Simulation summary

DFT-PBEsol predicts that InTlK2O2Se2 in No. 25 (2/2 SL) has an avg. distance from Tl to its 2 NNs of 2.210 Å.
DFT-PBEsol predicts that Mn2AsP in No. 14 (2/2 SL) (remark: doubtful) has a formation enthalpy of -0.54 eV/atom.